Task: estimate the r2SCAN result for CrPt9Ga2 (P4/mmm).
Answer: Cr 3d partial density of states at the Fermi level per eV per Cr atom 2.56, Pt 5d partial density of states at the Fermi level per eV per Pt atom 0.92, Ga 4s partial density of states at the Fermi level per eV per Ga atom 0.052 and Ga 4p partial density of states at the Fermi level per eV per Ga atom 0.096

Q: What does r2SCAN give for Fe1 Ru5 V4 (P4/mmm) (remark: metallic, and in good metals electrons carry most of the heat)?
A: The ratio of bulk modulus to shear modulus is 2.41, the compressional wave velocity is 6.35 km s⁻¹, the shear sound velocity is 3.29 km s⁻¹, the average sound velocity is 3.68 km s⁻¹, the Debye characteristic temperature is 461 K and the minimal lattice thermal conductivity (k$_{min}$) is 1.3 W/(m·K).